Computed values

Ga2AlAs3 (gallium aluminum arsenide) (Cmc21) (Cmc21 order with 56% unlike pairs) was studied in HSE06, where its density equals 4.734 g/cm³, its mean distance to the nearest neighbour equals 2.454 Å, its lattice constant a equals 4.006 Å, its lattice constant b equals 20.80 Å and its lattice constant c equals 6.589 Å. Within HSE06, Hg2SiS4 (I-42m) is found to have a lattice constant a of 5.934 Å, a lattice constant c of 9.940 Å, a density of 5.291 g/cm³ and a mean distance to the nearest neighbour of 2.250 Å. Within HSE06, cubic PZO (Pm-3m) is found to have a calculated smallest direct gap of 3.412 eV. the Co-Ni compound CoNi3 (P-6m2) (+1.5% biaxial strain in the (0001) plane) was studied in PBEsol+SOC (remark: doubtful: the average over energy may be far from the value at the Fermi level itself, and can even change the other way), where its density of states within about 0.2 eV of the Fermi level equals 1.495 states/eV per atom. SnZn4S3Se2 (Imm2) was studied in GGA-PBEsol, where its hole mass (harmonic mean over directions) equals 0.928 m_e. Within v2-sregTM, Fe7Pd (Pmmm) is found to have a net moment of 2.32 μB/atom. the Ta-Cr-Ir compound TaCrIr6 (P4/mmm) was studied in r²SCAN, where its lattice constant a equals 5.469 Å, its lattice constant c equals 3.857 Å, its density equals 19.95 g/cm³ and its mean distance to the nearest neighbour equals 2.705 Å. Within OFR2, ordered PdSe0.5S1.5 (P21) is found to have a density of states within about 0.4 eV of the Fermi level of 0.150 states/eV per atom. WMo2Se2Te4 (P3m1) was studied in BEEF-vdW, where its volume equals 26.0 Å³/atom. Within PET-OMat-S (machine-learned potential), the Ir-Co-Ni-Al compound IrCo2Ni2Al5 (R3m) is found to have a bulk modulus of 170 GPa. Within BEEF-vdW, Li6PO5Cl (F-43m) is found to have a median energy of the optical transitions of 10.83 eV. 3R-copper indium oxide (+3% shear strain between [1-100] and [11-20]) was studied in HSE06, where its mean electron mass equals 0.46 m_e. Mo2V2FeCoGa2 (P-4m2) (on the lattice of Mo2Mn2FeCoGa2) was studied in BEEF-vdW, where its density of states within about 0.2 eV of the Fermi level equals 0.900 states/eV per atom, its spin polarisation near the Fermi level equals -50.19 % and its largest spin moment on one atom equals 1.224 μB. Pt3O8 (platinum oxide) (R-3) (+2% biaxial strain in the (0001) plane, other dimensions held) was studied in revTPSS, where its density of states within about 0.4 eV of the Fermi level equals 0.663 states/eV per atom. Within PET-OMat-S (machine-learned potential), NbNi2Al (P4/mmm) (remark: without LO-TO splitting) is found to have a top optical phonon of 316 cm-1. the Ta-Nb-Ir compound Ta3Nb4Ir6 (R-3m) (on the lattice of Ta3Nb4Co6) was studied in r²SCAN, where its calculated band gap equals 0.00 eV.